Computed values

BN (F-43m, cubic), intrinsic Frank partial, Burgers vector 1/3⟨111⟩, line along ⟨110⟩, fault plane (111), lowest core structure found, dipole array with cores 12 Å apart by r²SCAN (remark: not checked against measurements) -> prelogarithmic energy factor 1.013 eV/Å, volume change per unit dislocation length, B/N core average 2.5 Å³/Å
GaSb (F-43m), Lomer edge dislocation, Burgers vector 1/2⟨110⟩, line along ⟨110⟩, glide plane (001), core structure: 5/7 ring, dipole array with cores 22 Å apart by r²SCAN (remark: not checked against measurements; the crystal between the cell's cores is strongly sheared) -> prelogarithmic energy factor 0.454 eV/Å, volume change per unit dislocation length, Ga/Sb core average 4.0 Å³/Å
InN (P63mc, hexagonal), (a+c)-type threading dislocation, Burgers vector 1/3⟨11-23⟩, line along [0001], glide plane (1-100), core structure: 5/7 ring, dipole array with cores 21 Å apart by r²SCAN (remark: not checked against measurements) -> prelogarithmic energy factor 1.353 eV/Å, dislocation excess volume per unit length -3.6 Å³/Å
AlAs (F-43m, cubic), 90° Shockley partial dislocation, Burgers vector 1/6⟨112⟩, line along ⟨110⟩, glide plane (111), core structure: glide set, with the single-period reconstruction, dipole array with cores 20 Å apart by r²SCAN (remark: not checked against measurements) -> prelogarithmic energy factor 0.161 eV/Å, volume change per unit dislocation length, Al/As core average -0.2 Å³/Å
Au (Fm-3m), 1/2⟨110⟩ edge dislocation, Burgers vector 1/2⟨110⟩, line along ⟨112⟩, glide plane (111), dipole array with cores 26 Å apart by PBEsol (remark: not checked against measurements; the shear moduli aren't converged) -> prelogarithmic energy factor 0.177 eV/Å
SiC (F-43m, cubic), perfect dislocation of pure screw character, Burgers vector 1/2⟨110⟩, line along ⟨110⟩, lowest core structure found, dipole array with cores 15 Å apart by r²SCAN (remark: not checked against measurements) -> prelogarithmic energy factor 0.899 eV/Å, dislocation excess volume per unit length 2.3 Å³/Å